DFT results

formula & space group & system & method & remark & result \\
\hline
non-crystalline HfO$_2$ with 6.7 F atoms per square nanometre & - & reaction Hf* + 4 F* + H2(g) → Hf vacancy + HfHF3(g) + HF(g) at a top Hf atom (originally bonded to 5 F and 1 O), 1.19 nm² cell & RPBE//r2SCAN+rVV10 & r2SCAN+rVV10 missed its lab check on which materials etch; one patch of a glass that a learned potential made; the surface is metastable, as it has a lower form & overall ΔE per removed atom 3.50 eV \\
amorphous SiO2 with 4.1 Si-CH3 per nm² & - & etch step (*O)2Si(CH3)2 + HCl(g) → (*O)SiCl(CH3)2 + *OH (HCl breaking the Si-O back bond), at the Si that starts bonded to O at 1.64, O at 1.65, C at 1.84 and C at 1.85 Å, whose 1.65 Å bond breaks, 1.45 nm² cell & RPBE//r2SCAN+rVV10 & r2SCAN+rVV10 missed its lab check on barriers; may include the release of crowding strain; one patch of a glass that a learned potential made; one site of one small amorphous model & E$_{act}$ (adsorbed reactants → TS) 1.52 eV; E(TS) − E(separated reactants) 1.48 eV; activation energy of the reverse reaction 0.67 eV \\
wurtzite GaN & P63mc & vacancy on N's site, charge +1, no free-carrier scattering, averaged over directions & r2SCAN + T-matrix and Boltzmann transport & this method missed its lab check on dopants that give free carriers; the defect's scattering is probably a little low; a lower structure may have been missed; this charge state may not be the stable one & lattice thermal conductivity κ$_L$ (300 K, 1e17 defects/cm³) 239 W/mK; 300 K lattice thermal conductivity at a defect density of 1E18 cm-3 231 W/mK; κ$_{lat}$(300 K) at a defect concentration of 1×10¹⁹ cm⁻³ 185 W/mK; phononic thermal conductivity at 300 K with 1 × 10²⁰ defects per cubic centimeter 93.5 W/mK; lattice part of the thermal conductivity at 300 K with 1 × 10²¹ defects per cm³ 34.2 W/mK \\
Y-doped wurtzite AlN with Y on 50% of cation sites & - & stress-free, one quasi-random Al24Y24N48 cell, single domain & DFT-LDA & not checked against measurements & C11 212 GPa; C12 136 GPa; C13 118 GPa; C33 169 GPa; C44 76 GPa \\
a 2-atom Co cluster on Ti(0001) & - & lowest form found, unreacted with the surface & r2SCAN+rVV10 & this method missed its lab check; the slab's magnetism may be an artefact; its magnetic state differs between methods; the reference is hcp Co, though this method puts fcc lower & formation energy per atom with respect to bulk metal 0.51 eV \\
hydrolytic Si–N scission mediated by aqueous H$_2$SO$_4$ in a Si(OH)$_3$-N(SiH$_3$)$_2$ cluster representing silicon nitride & - & 3 further explicit waters, etchant at 1 mol/L, its parts already together, associative path & ωB97M-V/C-PCM//B3LYP-D4 & this method missed its lab check & G(reactant complex) − G(separated reactants) at 25 °C 10.8 kJ mol⁻¹; G$_{rel}$ of the 1st TS (forming Si–O bond, 25 °C, zero at separated reactants) 41.3 kJ mol⁻¹; ΔG for forming the first intermediate, an adduct, from the separate reactants at 25 °C 30.1 kJ mol⁻¹; Gibbs free energy change from the isolated reactants to the second transition state (hydrogen transfer) at 25 °C 47.1 kJ mol⁻¹; free energy of intermediate 2 (an adduct) with respect to the isolated reactants at 25 °C 43.2 kJ mol⁻¹; free energy at 25 °C of the third activated complex (cleavage of the Si-N bond) with the separated reactants taken as zero 42.6 kJ mol⁻¹ \\
bare α-Al2O3(0001) & - & reaction Al* + Hacac(g) → Al(acac)* + H* (on O) at a top Al atom (originally bonded to 3 O), 1.37 nm² cell & ωB97M-V//r2SCAN+rVV10 & not checked against measurements & energy change on ligand uptake -3.15 eV \\
(H$_2$)_i in amorphous In–Ga–Zn–O (In:Ga:Zn = 2:1:1) & - & Fermi level at the conduction band minimum, against H2 gas & r2SCAN meta-GGA & a learned potential made the glass; not checked against measurements & std. dev. of E$_{form}$ among sites neighboring voids where H$_2$ does not dissociate (charge 0) 0.17 eV \\
substrate-free ZrO$_2$ film 5 cation layers thick, cut parallel to the (101) plane of the tetragonal P42/nmc crystal & - & indexed on a 3.6 × 3.6 × 5.2 Å cell, with 1 NH3 taken up on each face per 45 Å² cell & r2SCAN+rVV10 & not checked against measurements & CN_eff (cation layer 1 from the surface, two-face average) 5.9; CN_eff (cation layer 2 from the surface, two-face average) 6.7; CN_eff (cation layer 3 from the surface, two-face average) 6.7 \\
clean (110)-oriented NiAl surface & - & surface Al atom (bonded to 6 Ni and 2 Al, and to N of the adsorbate; 0.2 Å above the adsorbate-free surface's top heavy atom) beside intact adsorbed N2H4, coverage 1.08 per nm² & r2SCAN ΔSCF on r2SCAN+rVV10 geometries & its lab check passed, but had no case like this & Al 2p3/2 CLS relative to the substrate component 0.25 eV; Al 2p3/2 core-level shift excluding final-state screening, relative to the same line of the substrate 0.33 eV; final-state component of the Al 2p3/2 CLS (referenced to the substrate line) -0.08 eV \\
scission of the Si-N bond of Si(NH$_2$)$_3$-NHSi(NH$_2$)$_3$ (a Si3N4 model cluster) by HF$_2$⁻ in aqueous solution & - & 3 further explicit waters, etchant at 1 mol/L, associative path & r2SCAN-D4/SMD//B3LYP-D4 & this method missed its lab check; probably overstates the barrier, as another protonated group would leave first; ωB97M-V's Si-N barriers are far below those from measured etch rates & Δ‡G at 25 °C (greatest increase from the reactants or any preceding local minimum) 47.9 kJ mol⁻¹; log10 of the reaction rate per bond in 1/s from the Eyring equation at 25 °C with 1 M etchant 4.4 \\
gas-phase dipolar dissociation e⁻ + BaBr → Ba⁺ + Br⁻ + e⁻ & - & - & CCSD(T)//ωB97X-D3(BJ) & not checked against measurements & 0 K thermochemical threshold energy 5.85 eV \\